DFT results

When the band of the O-H stretch of weakly hydrogen-bonded OH bonded to Si (one mode per cell) at the reacting site after the step O-H* + SiMe3(NC4H8) → O-SiMe2(NC4H8)* + CH4 on α-cristobalite SiO2(101) with 4.9 single silanols per nm² (1.6 nm² cell) is calculated with r2SCAN+rVV10 (remark: not checked against measurements; the product may have lower forms), the I_IR per cell (E ⊥ surface) is 6.3 km/mol.